First-principles data

Formula & Symmetry & Case & Theory & Remark & Result & measured \\
\hline
LiInO2 & I41/amd & - & HSE06@PBE & - & computed smallest direct gap 4.012 eV & - \\
LaRh$_{3}$B$_{2}$ & #191 & Rh$_\text{B}$ (q = 0) center, 36-atom cell & DFT (r2SCAN) & - & density of states within about 0.4 eV of the Fermi level 0.397 states/eV per atom & - \\
HfTiB$_{4}$ & #191 & substitutional vanadium on the Ti site, 1 in 4 & LAK & - & density of states within about 0.4 eV of the Fermi level 0.175 states/eV per atom & - \\
3C-SiC & #216 & - & GFN1-xTB (tight binding) & - & elastic Debye temperature 1002 K & Debye temperature = 1200 K (3C, quoted as acoustic-phonon Debye temperature, approximate) \\
Mo4GaS8 & F-43m & (001) surface, 14.7 Å film & DFT (r2SCAN) & doubtful & work function 5.19 eV & - \\
GaSe & - & Ge$_\text{Ga}$ center in a sheet, 1 in 18 & DFT (PBE) & - & work function 4.27 eV & - \\
Mo$_{3}$S$_{4}$SeTe & #8 & Br$_\text{S}$ center (site 1 of 4), 1 in 20 & MACE-MPA-0 (machine-learned potential) & doubtful: it includes the strain energy of another functional's geometry & substitution energy 1.02 eV & - \\
TaC & P63mc & neutral Ta vacancy (site 1 of 3), 36-atom cell & DFT (PBEsol) & - & mean outward shift of the defect site's first shell of neighbours 0.127 Å; largest shift of a host atom 0.145 Å & - \\
Sr2ZrTiO6 & I4/m & (100) surface, 5.6 Å film & DFT (PBE) & - & computed band gap 3.66 eV & - \\
W$_{5}$Mo & #65 & - & DFT (PBE) & - & lattice constant a 3.178 Å; lattice constant b 4.501 Å; lattice constant c 13.47 Å; density 17.50 g/cm³; mean distance to the nearest neighbour 2.748 Å; shortest distance between two atoms 2.743 Å & - \\
(001) RbFeS$_{2}$ surface & #15 & 7.2 Å film & DFT (PBEsol) & - & ionization potential 4.41 eV & - \\
sinoite (Si$_{2}$N$_{2}$O) & - & (010) facet, 5.5 Å film & DFT (LDA) & - & surface energy 2.35 J/m² & - \\
half-Heusler ScPtSb & - & Ca$_\text{Sc}$ center, 1 in 16 & DFT (r2SCAN) & - & lattice constant a 6.369 Å; mean distance from the doped site to its 4 nearest neighbours 2.885 Å; change in volume per atom 0.775 % & - \\
Ge$_{3}$N$_{4}$ & #220 & C$_\text{N}$ center, 1 in 16 & PBE+D3(BJ) & - & computed widest gap near the Fermi level 1.046 eV; computed gap between filled and empty levels 1.046 eV & - \\
TaNbN2 & P-6m2 & - & DFT (PBE) & doubtful & density of states within about 0.2 eV of the Fermi level 0.064 states/eV per atom & - \\
TiBiRu$_{2}$O$_{6}$ & #146 & - & DFT (PBEsol) & - & volume 11.5 Å³ per atom & - \\
GeTe & - & (11$\bar{2}$0)-oriented film, about 8 Å thick, with Sn for the outermost Ge & DFT (PBE) & - & electron affinity 3.82 eV & - \\
Pt$_{2}$NiCd & #12 & - & DFT (LDA) & - & lattice constant a 9.057 Å; lattice constant b 2.770 Å; lattice constant c 4.715 Å; density 16.12 g/cm³; mean distance to the nearest neighbour 2.656 Å; β of the conventional cell 102.2 ° & - \\
CrOCl & #59 & O$_\text{i}$ (q = 0) center, 24-atom cell, from the pure elements & r2SCAN+rVV10 & - & formation energy 0.56 eV & - \\
(010) Ta$_{2}$O$_{5}$ surface & #65 & 6.6 Å film & PET-OMAD-S (machine-learned potential) & - & surface energy 0.78 J/m² & - \\
Ba$_{2}$ZrTiO$_{6}$ & #99 & N$_\text{O}$ center (next to 1 Ti), 1 in 24 & DFT (PBEsol) & - & lattice constant a 5.749 Å; lattice constant c 4.167 Å; mean distance from the doped site to its nearest neighbour 1.902 Å; change in volume per atom 0.174 % & - \\
LiAuF6 & R-3 & (10-10) surface, 4.3 Å film & HSE06@PBE & - & computed smallest direct gap 2.441 eV & - \\
Mg2Cd4SSe5 & P3m1 & - & r2SCAN+rVV10 & - & hole mass (harmonic mean over directions) 0.420 m_e & - \\
(001) SrPtIn$_{2}$ surface & #63 & 8.0 Å film & DFT (PBEsol) & doubtful & density of states within about 0.2 eV of the Fermi level 0.790 states/eV per atom & - \\